compound	system	functional	remark	Zn 2p core-level shift (CLS) from the mean Zn binding energy in the pristine film [eV]
InGaZnO4 in the amorphous phase	Zn atom (neighbours O at 1.91, 1.96 and 2.02 Å; H at 1.76 Å; nearest metal Ga at 2.93 Å; 1.76 Å from the defect) at an O vacancy holding one H (charge +1; as H on metal; the missing O was bonded to 2 In, 1 Ga and 1 Zn; nearest metals In at 2.0 Å, Zn at 2.1 Å, Ga at 2.2 Å, In at 2.8 Å and Zn at 3.2 Å)	HSE06 ΔSCF on r²SCAN geometries	not checked against measurements; a learned potential made the glass; without the cell's charged background, about 0.2 eV higher per unit of positive charge	0.37